Simulation summary

| Compound | System | Method | Remark | Result |
|---|---|---|---|---|
| GaN (P63mc) with Ti on 2.78% of the Ga sites (1.2×10²¹ cm⁻³) | periodic array of neutral dopants, at the undoped r2SCAN lattice, site symmetry m, no spin-orbit coupling | HSE06 on r2SCAN geometries | this method missed its lab check; another form is close in energy, and other methods may prefer it; other states lie between the host-like edges | theoretical ΔEg on doping (host-like band edges) 0.115 eV |
| InAs (F-43m) with N replacing 3.12% of the As atoms (5.6×10²⁰ cm⁻³) | periodic array of neutral dopants, at the undoped r2SCAN+rVV10 lattice, no spin-orbit coupling | HSE06 on r2SCAN geometries | this method missed its lab check | theoretical ΔEg on doping (host-like band edges) -0.275 eV |
| AlN (P63mc) with S on 6.25% of the N sites (3.0×10²¹ cm⁻³) | periodic array of neutral dopants, at the undoped r2SCAN lattice, no spin-orbit coupling | HSE06 on r2SCAN geometries | not checked against measurements; other states lie between the host-like edges | theoretical ΔEg on doping (host-like band edges) 0.015 eV; theoretical bandgap from the top of the filled bands to the bottom of the empty bands in the doped cell, on the sampled k-mesh 1.454 eV |
| silicon-doped diamond (Fd-3m, 1.56% of C sites substituted, 2.8×10²¹ cm⁻³) | periodic array of neutral dopants, at the undoped r2SCAN lattice, no spin-orbit coupling | LAK on r2SCAN geometries | the same calculation in HSE06 missed its lab check; other states lie between the host-like edges | theoretical ΔEg on doping (host-like band edges) -0.181 eV |
| diamond (Fd-3m) with Sb on 3.12% of the C sites (5.5×10²¹ cm⁻³) | periodic array of neutral dopants, at the undoped r2SCAN lattice, no spin-orbit coupling | HSE06 on r2SCAN geometries | this method missed its lab check | theoretical ΔEg on doping (host-like band edges) -0.671 eV |
| Sb-doped 2H-WSe2 (P63/mmc, 6.25% of Se sites substituted, 2.0×10²¹ cm⁻³) | bulk layered crystal, periodic array of neutral dopants, at the undoped r2SCAN+rVV10 lattice, no spin-orbit coupling | TASK on r2SCAN+rVV10 geometries | the same calculation in HSE06 missed its lab check | theoretical ΔEg on doping (host-like band edges) -0.116 eV |
| MgZnO2 (Pmc21) with F on 6.25% of the O sites (2.6×10²¹ cm⁻³) | ordered alloy, periodic array of neutral dopants, site beside 2 Mg and 2 Zn, at the undoped r2SCAN lattice, site symmetry m, no spin-orbit coupling | LAK on r2SCAN geometries | the same calculation in HSE06 missed its lab check; another form is close in energy, and other methods may prefer it | theoretical ΔEg on doping (host-like band edges) -0.112 eV |
| cubic SrTiO3 (Pm-3m) doped with Ge on 6.25% of the Ti sites (1.0×10²¹ cm⁻³) | periodic array of neutral dopants, at the undoped r2SCAN lattice, no spin-orbit coupling | r²SCAN | the same calculation in HSE06 missed its lab check | theoretical ΔEg on doping (host-like band edges) 0.030 eV |
| BAs (F-43m) with S replacing 1.56% of the As atoms (5.7×10²⁰ cm⁻³) | periodic array of neutral dopants, at the undoped r2SCAN lattice, no spin-orbit coupling | TASK on r2SCAN geometries | the same calculation in HSE06 missed its lab check | theoretical ΔEg on doping (host-like band edges) -0.034 eV |
| AlAs (F-43m) with Se replacing 3.12% of the As atoms (6.8×10²⁰ cm⁻³) | periodic array of neutral dopants, at the undoped r2SCAN lattice, no spin-orbit coupling | r²SCAN | the same calculation in HSE06 missed its lab check | theoretical ΔEg on doping (host-like band edges) 0.014 eV |
| anatase TiO2 (I41/amd) with Ce on 6.25% of the Ti sites (1.8×10²¹ cm⁻³) | periodic array of neutral dopants, at the undoped r2SCAN lattice, no spin-orbit coupling | LAK on r2SCAN geometries | the same calculation in HSE06 missed its lab check; other states lie between the host-like edges | theoretical ΔEg on doping (host-like band edges) 0.063 eV |
| AlAs (F-43m) with C on 1.56% of the Al sites (3.4×10²⁰ cm⁻³) | periodic array of neutral dopants, at the undoped r2SCAN lattice, no spin-orbit coupling | r²SCAN | not checked against measurements | theoretical ΔEg on doping (host-like band edges) -0.021 eV |
| InP (F-43m) with F on 3.12% of the P sites (6.1×10²⁰ cm⁻³) | periodic array of neutral dopants, at the undoped r2SCAN+rVV10 lattice, site symmetry mm2, no spin-orbit coupling | HSE06 on r2SCAN geometries | not checked against measurements; another form is close in energy, and other methods may prefer it; other states lie between the host-like edges | theoretical ΔEg on doping (host-like band edges) 0.231 eV; theoretical bandgap from the top of the filled bands to the bottom of the empty bands in the doped cell, on the sampled k-mesh 1.552 eV |
| GaP (F-43m) with Si replacing 3.12% of the P atoms (7.7×10²⁰ cm⁻³) | periodic array of neutral dopants, at the undoped r2SCAN lattice, no spin-orbit coupling | TASK on r2SCAN geometries | the same calculation in HSE06 missed its lab check | theoretical ΔEg on doping (host-like band edges) -0.138 eV |
| C-doped InN (P63mc, 2.78% of In sites substituted, 8.9×10²⁰ cm⁻³) | periodic array of neutral dopants, at the undoped r2SCAN lattice, site symmetry m, no spin-orbit coupling | HSE06 on r2SCAN geometries | this method missed its lab check | theoretical ΔEg on doping (host-like band edges) -0.059 eV |
| ZnTe (F-43m) with Li replacing 3.12% of the Zn atoms (5.6×10²⁰ cm⁻³) | periodic array of neutral dopants, at the undoped r2SCAN+rVV10 lattice, no spin-orbit coupling | LAK on r2SCAN geometries | the same calculation in HSE06 missed its lab check | theoretical ΔEg on doping (host-like band edges) 0.015 eV |
| Ta-doped 2H-MoTe2 (P63/mmc) with 4.17% of Mo sites substituted (5.4×10²⁰ cm⁻³) | bulk layered crystal, periodic array of neutral dopants, at the undoped r2SCAN+rVV10 lattice, no spin-orbit coupling | HSE06 on r2SCAN+rVV10 geometries | this method missed its lab check | theoretical ΔEg on doping (host-like band edges) -0.037 eV |
| hexagonal GaN (P63mc) with Sb substituting for 2.78% of the N atoms (1.2×10²¹ cm⁻³) | periodic array of neutral dopants, at the undoped r2SCAN lattice, no spin-orbit coupling | LAK on r2SCAN geometries | the same calculation in HSE06 missed its lab check; other states lie between the host-like edges | theoretical ΔEg on doping (host-like band edges) 0.189 eV |
| In-doped wurtzite CdSe (P6₃mc) with In on 2.78% of the Cd sites (4.9×10²⁰ cm⁻³) | periodic array of neutral dopants, at the undoped r2SCAN+rVV10 lattice, no spin-orbit coupling | LAK on r2SCAN geometries | the same calculation in HSE06 missed its lab check | theoretical ΔEg on doping (host-like band edges) -0.065 eV |
| 2H-WSe2 (P63/mmc) with Cl on 1% of the Se sites (3.2×10²⁰ cm⁻³) | bulk layered crystal, periodic array of neutral dopants, at the undoped r2SCAN+rVV10 lattice, no spin-orbit coupling | r2SCAN on r2SCAN+rVV10 geometries | the same calculation in HSE06 missed its lab check | theoretical ΔEg on doping (host-like band edges) -0.026 eV |
| heavily Si-doped InAlP2 (P-4m2) with 3.12% substitution on the In sublattice (3.4×10²⁰ cm⁻³) | ordered alloy, periodic array of neutral dopants, at the undoped r2SCAN lattice, no spin-orbit coupling | r²SCAN | the same calculation in HSE06 missed its lab check | theoretical ΔEg on doping (host-like band edges) -0.051 eV |
| GaSb (F-43m) with In replacing 3.12% of the Ga atoms (5.5×10²⁰ cm⁻³) | periodic array of neutral dopants, at the undoped r2SCAN+rVV10 lattice, no spin-orbit coupling | r²SCAN | the same calculation in HSE06 missed its lab check | theoretical ΔEg on doping (host-like band edges) 0.017 eV |
| tin-doped γ-InSe, R3m, with Sn substituting for 2% of the In atoms (3.4×10²⁰ /cm³) | bulk layered crystal, periodic array of neutral dopants, site beside 3 Se and 1 In (in its layer's upper half, along z), at the undoped r2SCAN+rVV10 lattice, site symmetry m, no spin-orbit coupling | TASK on r2SCAN+rVV10 geometries | not checked against measurements; another form is close in energy, and other methods may prefer it; other states lie between the host-like edges | theoretical ΔEg on doping (host-like band edges) -0.023 eV |
| Te-doped InN (P63mc, 1.39% of N sites substituted, 4.5×10²⁰ cm⁻³) | periodic array of neutral dopants, at the undoped r2SCAN lattice, no spin-orbit coupling | TASK on r2SCAN geometries | the same calculation in HSE06 missed its lab check | theoretical ΔEg on doping (host-like band edges) -0.011 eV |